Task: estimate the rev-vdW-DF2 result for the (11-20) surface plane of ordered InP0.5As0.5 [R3m, No. 160] (slab thickness = 10.6 Å) (remark: doubtful: it includes the strain energy of another functional's geometry).
Answer: specific surface energy 0.65 J/m^2

Q: What does HSE06@PBE give for the (11-20) surface plane of ordered In0.5Al0.5Sb [P3m1, No. 156] (slab thickness = 11.2 Å)?
A: The theoretical minimum vertical band gap is 1.690 eV.

Q: What does PBE give for the (100) surface plane of BaRhAgAs2 [I-4m2, No. 119] (slab thickness = 6.7 Å)?
A: The mean distance to the closest neighbouring atom is 2.660 Å, the film thickness measured between the outermost atomic centers is 5.161 Å and the closest atom–atom distance is 2.425 Å.

Task: estimate the PBEsol result for the (11-20) surface of Ca2Y2CAs2 [P-6m2] (4.2 Å film).
Answer: mean distance to the closest neighbouring atom 2.554 Å, film thickness measured between the outermost atomic centers 2.474 Å and closest atom–atom distance 2.244 Å